Computed values

HISS gives MoAl (Cm) a computed band gap of 0.00 eV.
PET-OMat-S (machine-learned potential) predicts that TiTaMnRu (Cmm2, orthorhombic) has a volume of 14.6 Å³ per atom.
r²SCAN gives Al5P4Sb (I-4) a computed smallest direct gap of 1.991 eV.
PBEsol gives V<sub>2</sub>MoIr (Fm-3m, cubic) a lowest optical-branch frequency at the BZ center (negative for an imaginary mode) of 147.0 cm^-1, an electron-phonon coupling constant λ of 0.910 and an electronic mean free path at T = 300 K of 2.050 nm.
r2SCAN+D3(BJ)-ATM gives RbKInF5 (Pmmm) a lowest optical-branch frequency at the BZ center (negative for an imaginary mode) of -29.25 cm^-1, an ε<sub>∞</sub> (isotropic average) of 1.914 and a static refractive index n(0) averaged over directions of 1.383.
PBEsol gives NaBC (P-6m2, hexagonal) a volume of 9.5 Å³ per atom.
PBEsol predicts that Ag<sub>3</sub>TaS<sub>2</sub>Te<sub>2</sub> (C2, monoclinic) (on the lattice of Ag3BiS2Te2) has a mean nearest-neighbor separation of 2.486 Å and a Ta-site bond length averaged over the 4 nearest neighbours of 2.474 Å.
HSE12s predicts that Cu<sub>2</sub>HfP<sub>2</sub> (P-3m1, trigonal) has a density of states N(E) averaged over approximately E<sub>F</sub> ± 0.2 eV of 0.079 states/eV per atom.